Experimentally, NaAsS2 (P21/c) has a density of 2.86 g/cm³ (monoclinic, directly measured density). At the r2SCAN+rVV10 level, monoclinic NaAsS₂ (P2₁/c) shows a density ρ of 2.96 g/cm^3, an E_compound − E_competing phases of -43 meV per atom and an E_coh of 3.30 eV/atom.
Measurements on TlBiS2 (R-3m) find a band gap of 0.4 eV. According to HSE06, rhombohedral TlBiS₂ (R3m) has a computed direct gap Eg^dir of 1.13 eV.
At the PBEsol level, tetragonal CaPdH₂ (P4/mmm) shows a phonon-limited resistivity along the most conductive direction at 300 K of 6.10 μΩ·cm, a maximum-to-minimum directional resistivity ratio of 2.46, an electron-phonon resistivity at 77 K in the Ziman approximation of 0.89 μΩ·cm, a relative temperature coefficient of the electron-phonon resistivity, d(ln ρ)/dT, at 300 K of 0.55 % per K, a τ_Drude(300 K) of 18.0 fs and a plasma frequency (PBEsol) of 5.98 eV.
According to PBEsol, tetragonal HfTiIr₆ (P4/mmm) has a phonon-limited resistivity along the most conductive direction at 300 K of 12.03 μΩ·cm, a maximum-to-minimum directional resistivity ratio of 1.12 and a ρ(300 K) for 8 nm × 8 nm wire of 22.8 μΩ·cm.
According to r²SCAN, thenardite-type Cd₂SiO₄ has an enthalpy of formation of -2.1 eV/atom.
According to phonons alone in PBEsol, at 300 K, tetragonal Sc₂IrH₂ (I4/mmm) has an electron mean free path λ (300 K) of 18.6 nm.
At the r²SCAN level, monoclinic Ba₇(CN₂)₃F₈ (C2/m) shows an ion-clamped dielectric constant of 2.92, a min. optical phonon freq. (Γ point) of 22 cm⁻¹ and a maximum phonon frequency ω_max at Γ (with NAC) of 2061 cm⁻¹.
According to r²SCAN, orthorhombic SrBr₂ (Pmn2₁) has an ion-clamped dielectric constant of 3.03, a min. optical phonon freq. (Γ point) of 39 cm⁻¹, a maximum phonon frequency ω_max at Γ (with NAC) of 183 cm⁻¹ and an average frequency ω_avg of the polar lattice vibrations of 76 cm⁻¹.